Calculated properties

Compound; Symmetry; Case; Method; Remark; Result
As1 Ga1; -; Pt-for-Ga substitution, charge 0, spin 3/2, about Td symmetry, nucleus: As with 4 Ga at 2.45 to 2.46 Å, 6.18 Å from the atom with the most spin, mean of 12 alike; r2SCAN on HSE06 geometries; the ground state is unsure; "quadrupole coupling eQVzz/h of ⁷⁵As 5.59 MHz; net spin on the atom (in its Voronoi cell) 0.032 electrons"
amorphous mixed oxide of indium, gallium and zinc in the atomic proportions 5:1:6; -; "O atom (bonded to 1 In and 3 Zn; 2.25 Å from the defect) at an O vacancy holding one H (charge -1; as H on metal; the missing O was bonded to 4 In; nearest metals In at 1.5 Å, In at 2.1 Å, In at 2.2 Å, In at 2.5 Å and Zn at 3.7 Å)"; LAK on r2SCAN geometries; "such values missed their lab check; a learned potential made the glass; it may ionize in a larger cell; metals trap two of the electrons, and in HSE06 such forms are almost never as stable as charge +1"; quadrupole coupling C_Q of ¹⁷O -2.02 MHz
reaction C2H2* → 2 CH* on Ru/Si-terminated CsCl-type RuSi(110) precovered with 14.4 Si per nm²; -; cell cross-section 0.97 nm^2; rev-vdW-DF2; "the barrier may be too high, as the path starts above the reactants' lowest state; the surface itself rearranges"; "C-C distance in the transition state (breaking bond) 2.54 Å; magnitude of the transition state's imaginary frequency (rigid slab) 320 cm-1; net Bader charge on the adsorbate in the transition state -3.07 e; zero-point correction to the forward barrier -0.08 eV"
amorphous ternary oxide containing gallium and zinc in a mole ratio of 1 to 1; -; "Zn atom (bonded to 4 O; to 5 O without the defect; 2.85 Å from the defect) at an O vacancy (charge +2; the missing O was bonded to 1 Ga and 3 Zn; nearest metals Ga at 2.2 Å, Zn at 2.7 Å, Zn at 2.8 Å, Zn at 2.8 Å and Zn at 3.1 Å)"; LAK on r2SCAN geometries; "such values missed their lab check; a learned potential made the glass; includes a lasting rearrangement of the glass"; quadrupole coupling C_Q of ⁶⁷Zn -27.2 MHz
short-circuited RuO₂(100)/Pca2_1-Hf₀.₅Zr₀.₅O₂(001)/RuO₂(100) heterostructure with each electrode terminated by its O plane; -; 8 cation planes thick, ordered alloy, rutile RuO2 strained to fit the film, abrupt single-domain model, polarization counted from cubic fluorite, with 1/2 H added for each outermost cation at its top interface, polarized toward the top interface, at the interface that the polarization points away from; r2SCAN+rVV10; "not checked against measurements; an electrode reconstructed; the film reconstructed here"; "distance from the film's outermost cations to the electrode's first plane 1.70 Å; buckling of the electrode's first plane 0.40 Å; Bader charge of the nearer half of the electrode -0.80 e/nm²; mean Bader charge of the film's outermost O -1.05 e; greatest height of the film's O beyond its outermost cations 1.52 Å"
aqueous H₃O⁺-assisted acid hydrolysis of the Si-H bond in the Si model cluster Si(SiH₃)₂F-H; -; explicit solvation by 3 further H2O, 1 mol dm⁻³ etchant, by an associative mechanism; LC-ωPBE-D3(BJ)/SMD//B3LYP-D4; "this method missed its lab check; probably too high, as the hydronium must stay beside the bond"; "Gibbs energy barrier at 25 °C (largest rise from the reactants or any minimum reached first) 109.7 kJ/mol; log10 of the Eyring rate per bond in s⁻¹ (25 °C, 1 mol/L of etchant) -6.4"
Ag3 Sn1; Pmmn; D0a with b < c < a, relaxed shear, slip plane (001), shear direction [010]; RPBE; -; "true shear stress (at 12.2% shear strain) 1.86 GPa; true shear stress (at 12.7% shear strain) 1.83 GPa; true shear stress (at 13.1% shear strain) 1.78 GPa; true shear stress (at 14% shear strain) 1.64 GPa"
amorphous ternary oxide containing gallium and zinc in a mole ratio of 2 to 1; -; no defects, quench #3; HSE06 ΔSCF on r2SCAN geometries; "such values missed their lab check; a learned potential made the glass"; "change in the mean binding-energy difference O 1s less Ga 2p (relative to crystalline β-Ga2O3) -0.11 eV; change in the mean binding-energy difference O 1s less Zn 2p (relative to crystalline ZnO) -0.08 eV"
α-quartz SiO₂; P3₂21; Al-for-Si substitution neighboring a Sn-for-Si substitution, charge state +1, total spin 1, approximate point group C1; DD-PBE0 on HSE06 geometries; HSE06, which gave the structure, may spread the hole too far; "net spin on all the Al atoms -0.01 electrons; net spin on all the O atoms 2.04 electrons; net spin on all the Si atoms -0.01 electrons; net spin on all the Sn atoms -0.01 electrons"
orthorhombic antipolar HfO₂ (space group No. 61, Pbca) containing yttrium on 6.25% and niobium on 6.25% of its cation sites; -; -2% biaxial strain relative to the polar phase's (001) plane, lowest-energy orientation for this phase, one Hf₂₈Y₂Nb₂O₆₄ SQS cell; r2SCAN+rVV10; -; "effective coordination number of Y 6.8; mean bond length of Y 2.260 Å; effective coordination number of Hf 6.8; mean bond length of Hf 2.134 Å; effective coordination number of Nb 6.7; mean bond length of Nb 2.052 Å"
luzonite Ga₀.₇₅Al₀.₂₅As; P4̄3m; Ge-for-Ga substitution, alloy with an ordered atomic arrangement; DD-RSH-CAM; -; "distance from the Ge atom to its nearest neighbour, As (charge +1) 2.45 Å; displacement of the Ge atom from the lattice site (charge +1) 0.00 Å; distance from the Ge atom to its nearest neighbour, As (charge -1) 2.47 Å; displacement of the Ge atom from the lattice site (charge -1) 1.41 Å"
C1 N4 Si2; Aea2; Ag-for-Si substitution; r2SCAN with HSE06 band edges; -; "highest stable charge 2 e; lowest stable charge -3 e"
amorphous ternary oxide containing indium and zinc in a mole ratio of 1 to 3; -; "In atom (neighbours O at 2.07, 2.10, 2.17 and 2.21 Å; H at 1.82 Å; nearest metal Zn at 3.13 Å; 1.82 Å from the defect) at an O vacancy holding two H (charge 0; as two H on metals; the missing O was bonded to 1 In and 3 Zn; nearest metals In at 2.0 Å, Zn at 2.1 Å, Zn at 2.1 Å, Zn at 2.3 Å and In at 3.3 Å)"; r2SCAN ΔSCF; "not checked against measurements; a learned potential made the glass"; core-level In 3d binding-energy shift (relative to its element's mean in the defect-free film) -0.07 eV
MoP; P-6m2; Cd on P's site; DFT (r2SCAN); -; "Bader charge of Cd -0.12 e; magnetic moment of Cd 0 μB; relaxation volume 8.4 Å³; shortest Cd-Mo distance 2.61 Å; shortest Cd-P distance 3.11 Å"
vacant Al site near the interface of SiO₂ on both polar faces of Al₀.₂₅Ga₀.₇₅N; -; 3.9 Å into the Al0.25Ga0.75N from interface 2, the N face, (000-1), of Al0.25Ga0.75N against SiO2, at a site bonded to 4 N, Fermi level at the VBM of Al0.25Ga0.75N, against fcc Al; hybrid DFT (HSE06); "one site in one model; not converged with the cell's size; a hybrid's energy for a metal is a doubtful reference; not checked against measurements"; formation energy (charge -2) 12.91 eV
adsorbed Ag monomer on Pt(111) stretched biaxially by 1.5%; -; -; RPBE; not checked against measurements; hopping diffusion barrier in the easiest direction 0.108 eV
two-step thermal ALD cycle Ni(dmap)2 → SiH₄ depositing Ni on Ni(111); -; doses: 10 Pa for 2 s then 100 Pa for 10 s, with 5 s purges, dmap: 1-dimethylamino-2-propoxide; a mean-field microkinetic model on r2SCAN+rVV10//rev-vdW-DF2 (worse than guessing on published processes); "this model missed its lab check; the model has no sink for the precursor's carbon, so any that stays limits growth; no growth of Ni, with solid Si favoured; that may be false, as this functional puts deposition too far uphill"; "net Ni growth per cycle (200 °C) 0.00 atoms/nm²; net Ni growth per cycle (300 °C) 0.00 atoms/nm²; net Ni growth per cycle (400 °C) 0.00 atoms/nm²"
RuO4 adsorbed on Si0.5Ge0.5(100), with OH on each dimer's Si and H on its Ge, on alternate sides of the row; -; coverage 0.82 per nm², reacted: split into RuO2 (on Ge and Si), O (on Si) and O (on Ge and Si), 2 Ru-O bonds opened; r2SCAN+rVV10; "not checked against measurements; one random arrangement of the alloy; other products may be lower"; reactive adsorption energy from the gas (negative if exothermic) -6.95 eV
diamond cubic Si; Fd-3m; Te on Si's site next to Te on Si's site, charge 0, atom: Te with 6 Si at 2.58 to 3.30 Å and 1 Te at 3.32 Å, part of the defect; r2SCAN ΔSCF; "such values missed their lab check, which had only other elements; one k-point can split like atoms by about 0.3 eV; less sure, as charge may have moved towards the hole"; "core-level Te 3d binding-energy shift (relative to Te on Si's site at charge +2) -2.22 eV; final-state (screening) part of the Te 3d shift (relative to Te on Si's site at charge +2) -0.25 eV"
uncovered, distorted (100) face of TaN in its cubic phase; -; "surface Ta atom (bonded to 5 N, and to Cl of the adsorbate; 0.7 Å below the adsorbate-free surface's top heavy atom; one of 2 alike) beside intact adsorbed TaCl5, areal coverage of 0.65 per square nanometer"; r2SCAN+rVV10; "the thin slab distorts; the surface is metastable, as it has a lower form"; "shortest bond length Ta-N 2.15 Å; longest bond length Ta-N 2.30 Å; bond length Ta-Cl (to the adsorbate) 2.48 Å"
am-Ga₂O₃; -; "Ga atom (bonded to 5 O; 3.79 Å from the defect) at an O vacancy holding one H (charge +1; as H on metal; the missing O was bonded to 3 Ga; nearest metals Ga at 1.8 Å, Ga at 2.2 Å, Ga at 2.3 Å, Ga at 3.1 Å and Ga at 3.6 Å)"; LAK on r2SCAN geometries; "such values missed their lab check; a learned potential made the glass"; quadrupole coupling C_Q of ⁷¹Ga 11.8 MHz
monoclinic ZrO₂; -; Ti-for-Zr substitution neighboring the O self-interstitial, energetically preferred configuration in each charge state; DFT (r2SCAN); not checked against measurements; "transition level above valence band (0/-2) 1.53 eV; pressure coefficient of the transition level's height above the valence band (0/-2) -19 meV/GPa; pressure coefficient of the transition level's depth below the conduction band (0/-2) 20 meV/GPa"
gas-phase dissociation PtCl2(PMe3) → PtCl2 + PMe3; -; -; ωB97M-V//ωB97X-D3(BJ); not checked against measurements; bond dissociation energy at 0 K 3.03 eV
amorphous ternary oxide containing gallium and zinc in a mole ratio of 1 to 5; -; "O atom (bonded to 1 Ga and 2 Zn; 3.21 Å from the defect) at interstitial H (charge -1; as a hydroxyl; nearest metals Ga at 2.2 Å, Ga at 2.5 Å, Zn at 2.6 Å, Zn at 2.6 Å and Zn at 2.9 Å)"; HSE06 on r2SCAN geometries; "such values missed their lab check; a learned potential made the glass; it may ionize in a larger cell; metals trap two of the electrons, and in HSE06 such forms are almost never as stable as charge +1"; quadrupole coupling C_Q of ¹⁷O 3.75 MHz